According to AM05, rocksalt YAs has an average DOS within approximately ±0.2 eV of the Fermi level of 0.115 states/eV per atom, a Hill-averaged shear modulus G_H of 55.87 GPa, a Young's modulus E in the Hill approximation of 137.1 GPa, a C11 of 202.1 GPa, a C12 of 24.55 GPa and a C44 of 40.61 GPa.
At the PBE+D3(BJ) level, InGa3TeSe3 (space group P3m1) (+1.5% biaxial strain in the (0001) plane) shows a lattice parameter a of 3.972 Å, a length of lattice vector c of 16.18 Å, a ρ of 5.172 g/cm3, an avg. NN distance r_NN of 2.555 Å, a shortest Te–X distance (X in the first shell) of 2.648 Å and a longest Te bond length in the first coordination shell of 2.648 Å.
At the PBE0@PBE level, tetragonal PtS shows a theoretical energy gap of 2.30 eV. Measurements on it find a band gap of 0.64 eV (thermal gap).
At the DFT (PBEsol) level, NbOs₂ (space group Fd3̄m) shows an average DOS within approximately ±0.2 eV of the Fermi level of 0.999 states/eV per atom.